formula, symmetry, theory, net magnetic moment μ [μ_B/atom]
ordered Zr0.2Ti0.8N, "C2/m, monoclinic", PBE, 0.00